DFT results

Compound & System & Functional & Remark & Result \\
\hline
Si(001) with an overlayer of SiO$_{2}$ (model 2) & Si dangling bond (backed by two O and one Si) (charge +1; at the interface; nearest its centre are Si at 0.0 Å, O at 1.6 Å and O at 1.6 Å) in a stack & PBEsol on HSE06 geometries & atoms' shifts narrowly missed their lab check; one small model of the interface; the defect has rebonded away from its first site & change in initial-state Si 2p binding energy caused by the defect at one atom 0.0 Å from its centre 0.90 eV; defect-induced ΔE$_{B}$(O 1s) (initial state, one atom 1.6 Å from the defect center, lower of 2 distinct values there) 0.35 eV; initial-state O 1s core-level shift (CLS) in binding energy due to the defect for a single atom at 1.6 Å from its centre (higher in value of 2 inequivalent sites there) 0.44 eV; change in initial-state O 1s binding energy caused by the defect at one atom 1.7 Å from its centre 0.35 eV; change in initial-state Si 2p binding energy caused by the defect at one atom 2.4 Å from its centre 0.26 eV; defect-induced ΔE$_{B}$(Si 2p) (initial state, one atom 3.1 Å from the defect center, lower of 2 distinct values there) 0.17 eV \\
model 4 of the polar SiO$_{2}$/4H-SiC interfaces & C dangling bond (backed by three C, a C on a Si site of the top layer) with added OH (charge 0; 0.2 Å into the amorphous SiO2 from the interface at the Si face (0001) of 4H-SiC; nearest its centre are O at 0.5 Å, H at 0.9 Å and C at 1.1 Å) in a stack & PBEsol on HSE06 geometries & atoms' shifts narrowly missed their lab check; one small model of the interface & change in initial-state Si 2p binding energy caused by the defect at one atom 3.4 Å from its centre -0.02 eV; change in initial-state O 1s binding energy caused by the defect at one atom 3.4 Å from its centre 0.06 eV; change in initial-state Si 2p binding energy caused by the defect at one atom 3.8 Å from its centre 0.01 eV; mean defect-induced chemical shift of the silicon 2p binding energy (initial state, 2 atoms at 3.9 Å from the defect centre) 0.01 eV; change in initial-state C 1s binding energy caused by the defect at one atom 4.1 Å from its centre 0.00 eV \\